{"compound": "(10-10) surface of GaN with one NH2 bonded to each outermost gallium atom and one H to each outermost nitrogen atom", "system": "etch step *Ga + *NH + HF(g) + H2O(g) → *Ga-F + *NH-H + H2O(g) (HF splitting its H-F bond over Ga and NH, with H2O as the proton's relay), lateral cell size: 0.99 nm²", "method": "HSE06-D3(BJ)//r2SCAN+rVV10", "remark": "not checked against measurements; a better way to the gas may need less; a lower path may exist", "overall E_a (max. rise from any state to a later one, incl. desorption) [eV]": 3.26}
{"compound": "H-passivated Ge(111) slab, one H per top Ge atom, with 4.8 HCl per square nanometre adsorbed on it", "system": "reaction HCl(g) → HCl(surface, split or whole), in-plane supercell area: 1.25 nm2", "method": "HSE06//r2SCAN+rVV10", "remark": "r2SCAN+rVV10 missed its lab check on metals; a rebuilt layer, which a real surface needn't reach", "mean differential reaction energy over the range from zero to this coverage [eV]": -0.10, "average reaction energy from 3.2 per nm² to this coverage [eV]": -0.11}
{"compound": "surface reaction SiI3N(CH3)2_ads → N(CH3)2_ads + SiI3_ads at the Si/Ti-terminated (0001) surface of Ti5Si3", "method": "optB88-vdW//rev-vdW-DF2", "remark": "not checked against measurements; the program warned about an electronic state", "reaction energy relative to isolated adsorbed species, without coadsorbate interactions [eV]": -2.52}
{"compound": "cubic diamond (C)", "system": "S_{C}-B_{C} pair, lowest-energy configuration for each charge state", "method": "DD-r2SCAN", "charge-state +1 relaxation volume, Fermi level pinned to the valence band edge [Å^3]": 8.8, "defect relaxation volume in charge state +1 at E_F = E_CBM [Å^3]": 9.7, "dΔE_f/dε for (001) in-plane biaxial strain (positive in tension), q = +1, ε_F = 0 at the VBM [meV/%]": -460, "strain derivative of the defect formation energy for uniaxial stress along [110] (tensile strain positive), charge state +1, E_F at the VBM, minimum over defect orientations [meV/%]": -233, "max. dE_f/dε over orientations (uniaxial stress ∥ [110], tensile ε > 0, q = +1, E_F = E_VBM) [meV/%]": -222}
{"compound": "amorphous In-Ga mixed oxide with a molar In-to-Ga ratio of 1:1", "system": "O atom (bonded to 1 In and 3 Ga; to 1 In and 2 Ga without the defect; 3.08 Å from the defect) at interstitial H (charge -1; as a hydroxyl; nearest metals Ga at 2.4 Å, In at 2.5 Å, In at 2.6 Å, Ga at 3.1 Å and In at 3.2 Å)", "method": "HSE06 on r2SCAN geometries", "remark": "such values missed their lab check; a learned potential made the glass; metals trap two of the electrons, and in HSE06 such forms are almost never as stable as charge +1; includes a lasting rearrangement of the glass", "oxygen-17 quadrupolar coupling C_Q [MHz]": 1.68}
{"compound": "zinc blende SiC", "system": "Zn_{Si} defect, 3C polytype, charge -1, spin 1/2, about C3v symmetry, nucleus: C with 3 Si at 1.86 Å and 1 Zn at 2.19 Å, with the most spin", "method": "DD-PBE0 on HSE06 geometries", "carbon-13 contact hyperfine coupling [MHz]": 47.6, "axial component b of the carbon-13 hyperfine tensor (A∥ = a + 2b) [MHz]": 44.9, "net unpaired spin inside the atomic Voronoi polyhedron [electrons]": 0.473}
{"compound": "MFM capacitor at 0 V (ferroelectric: Pca21 ZrO2 (111), both electrodes: Ag (111))", "system": "6 cation planes thick, fcc Ag strained to fit the film, abrupt single-domain model, polarization counted from cubic fluorite, at the interface that the polarization points toward", "method": "r2SCAN+rVV10", "remark": "not checked against measurements; the electrode is strained by up to 6.2%", "number of contacts per unit area between film O and electrode Ag atoms [per nm²]": 4.4, "d_min(O_film–Ag_electrode) [Å]": 2.43, "average length of interfacial contacts between O atoms of the film and Ag atoms of the electrode [Å]": 2.43, "number of contacts per unit area between film Zr and electrode Ag atoms [per nm²]": 24.1, "d_min(Zr_film–Ag_electrode) [Å]": 3.09, "average length of interfacial contacts between Zr atoms of the film and Ag atoms of the electrode [Å]": 3.53}
{"compound": "MgO", "system": "Li_{Mg}-B_{Mg} pair, charge 0, Cs symmetry, atom: the defect's B, with 3 O, 2 Mg and 1 Li as neighbours", "method": "DFT (r2SCAN)", "Einstein wavenumber ν̃_E in the stiffest direction with the remaining atoms held fixed [1/cm]": 1060, "Einstein-oscillator wavenumber ν̃_E for one atom vibrating along its second-stiffest axis in an otherwise rigid lattice [1/cm]": 951, "Einstein-oscillator wavenumber ν̃_E for one atom vibrating along its axis of smallest force constant in an otherwise rigid lattice [1/cm]": 638}
{"compound": "atomic Si adsorbed on Si-terminated Mo3Si(110) precovered with 17.7 Si per nm²", "system": "periodic surface cell of 1.35 square nanometres", "method": "optB88-vdW//rev-vdW-DF2", "remark": "the same calculation in rev-vdW-DF2 missed its lab check on clean surfaces; the surface itself rearranges; the search may have missed a lower arrangement of the layer", "energy of formation from SiH4(g) and H2(g) [eV]": -0.05, "E_ads − E_ads(clean surface), positive if weaker [eV]": 0.33}
{"compound": "homogeneous gas-phase protolytic reaction between SiH(CH3)3 and PH3 producing CH3SiH(CH3)PH2 and CH4", "method": "ωB97M-V//ωB97X-D3(BJ)", "remark": "this method missed its lab check on activation energies", "singlet TS enthalpy relative to isolated reactants (T = 298 K) [kJ mol⁻¹]": 279.9}
{"compound": "amorphous In-Zn mixed oxide with a molar In-to-Zn ratio of 5:1", "system": "O atom (bonded to 4 In; 2.60 Å from the defect) at an O vacancy with one H 2.8 Å away (charge -1; as H on metal; the missing O was bonded to 3 In; the metals nearest to the vacant site are In at 1.5 Å, In at 1.9 Å, In at 2.3 Å, In at 2.8 Å and In at 3.4 Å)", "method": "HSE06 on r2SCAN geometries", "remark": "such values missed their lab check; a learned potential made the glass; metals trap two of the electrons, and in HSE06 such forms are almost never as stable as charge +1", "oxygen-17 quadrupolar coupling C_Q [MHz]": 2.81}
{"compound": "amorphous In-Zn mixed oxide with a molar In-to-Zn ratio of 1:2", "system": "O atom (bonded to 3 In and 1 Zn; 2.95 Å from the defect) at an O vacancy holding one H (charge -1; as H on metal; the missing O was bonded to 5 Zn; nearest metals Zn at 1.8 Å, Zn at 1.9 Å, Zn at 2.1 Å, Zn at 2.2 Å and Zn at 2.3 Å)", "method": "DFT (r2SCAN)", "remark": "not checked against measurements; a learned potential made the glass; it may ionize in a larger cell; metals trap two of the electrons, and in HSE06 such forms are almost never as stable as charge +1; without the cell's charged background, about 0.2 eV higher per unit of positive charge; with the core hole its sign may differ", "O 1s binding energy shift in the initial-state approximation, relative to the O mean in the pristine film [eV]": 0.17, "initial-state oxygen 1s core-electron binding energy minus that of the same atom without the defect [eV]": -0.07}